* Ti₂NbN₃(001) surface (Immm, orthorhombic), 13.6 Å thin film: DFT (r2SCAN) work function φ 3.35 eV